{"compound": "orthorhombic Cr₂Ir₃Pd₃", "space_group": "Fmmm, orthorhombic", "method": "r²SCAN", "D_calc [g cm⁻³]": 14.66, "mean distance to the closest neighbouring atom [Å]": 2.713, "unit cell dimension a [Å]": 7.668, "unit-cell edge length b [Å]": 7.677, "lattice constant c [Å]": 7.695, "⟨d⟩ from the Pd site to its 12 NNs [Å]": 2.715}
{"compound": "orthorhombic F₇InKTl", "space_group": "Immm, orthorhombic", "system": "Imm2 order with 100% unlike pairs", "method": "HSE", "D_calc [g cm⁻³]": 5.103, "mean distance to the closest neighbouring atom [Å]": 2.219, "unit cell dimension a [Å]": 6.800, "unit-cell edge length b [Å]": 8.496, "lattice constant c [Å]": 11.07}
{"compound": "C13H9BrN2O2Te", "space_group": "P21/c", "method": "r2SCAN+D3(BJ)", "D_calc [g cm⁻³]": 2.337, "mean distance to the closest neighbouring atom [Å]": 1.238, "unit cell dimension a [Å]": 4.095, "unit-cell edge length b [Å]": 29.54, "lattice constant c [Å]": 10.25, "lattice parameter β (conventional cell) [degrees]": 97.17}
{"compound": "Sc4AsTeSeS", "space_group": "Imma", "system": "Imma order with 100% unlike pairs", "method": "r²SCAN", "D_calc [g cm⁻³]": 4.916, "mean distance to the closest neighbouring atom [Å]": 2.661, "unit cell dimension a [Å]": 7.725, "unit-cell edge length b [Å]": 11.01, "lattice constant c [Å]": 7.837}